First-principles data

Task: estimate the PBE result for monoclinic O<sub>3</sub>W in P2<sub>1</sub>/c, No. 14.
Answer: theoretical band gap 1.2 eV
In the lab, O3W (P21/c) shows a band gap of 2.7 eV (indirect).